First-principles data

* OH-terminated m-HfO2(001) (7.6 bridging OH nm⁻²), Cl atom (bonded to Hf of the surface; accepting an H bond from O) of reacted AlCl3 (split into AlCl2 (on Hf and O) and Cl (on Hf)), coverage = 0.95/nm2: r2SCAN+rVV10 (remark: other products may be lower) bond length Cl-Hf (to the surface) 2.53 Å, hydrogen-bond length from H to its acceptor (accepted from O) 2.33 Å, height above the adsorbate-free surface's top heavy atom 1.2 Å
* amorphous indium gallium zinc oxide with an atomic ratio of In:Ga:Zn = 2:1:3, O atom (bonded to 1 In and 3 Zn; to 2 In and 2 Zn without the defect; 3.09 Å from the defect) at an O vacancy (charge 0; the missing O was bonded to 1 Ga and 3 Zn; nearest metals Ga at 1.6 Å, Zn at 1.7 Å, Zn at 1.9 Å, Zn at 2.4 Å and Zn at 3.4 Å): r²SCAN (remark: such values missed their lab check; a learned potential made the glass) quadrupole coupling C_Q of ¹⁷O 2.17 MHz, field-gradient asymmetry η 0.46
* Ge(100)-(2×1), with one SH and one H on each dimer, and every SH on the same side of the row, etch step (*Ge)2(*GeH)Ge(SH) + HF(g) + H2O(g) → (*Ge)2GeF(SH) + *GeH2 + H2O(g) (HF breaking the Ge-Ge dimer bond, with H2O as the proton's relay), at a site where one Ge atom starts bonded to S at 2.26, Ge at 2.45, Ge at 2.46, Ge at 2.50 Å, 1.28 nm² cell: RPBE//r2SCAN+rVV10 (remark: not checked against measurements) co-adsorption energy of both molecules before reaction (negative if bound) -0.39 eV, reaction energy (from the separated reactants to the separated products) 0.21 eV, reaction energy (from the separated reactants to the adsorbed products, before desorption) 0.28 eV, desorption energy of the gaseous product -0.07 eV
* 4H-carborundum, Sc–Cl complex (ScSi–ClC), 4H polytype, charge +1, spin 1/2, on the quasi-cubic site of C and the quasi-cubic site of Si, about Cs symmetry, nucleus: Si with 4 C at 1.88 to 1.90 Å, 3.31 Å from the atom with the most spin: PBEsol on HSE06 geometries (remark: the isotropic part lacks core polarization) isotropic ²⁹Si hyperfine coupling a -91.3 MHz, axial ²⁹Si hyperfine coupling b (A∥ = a + 2b) -1.60 MHz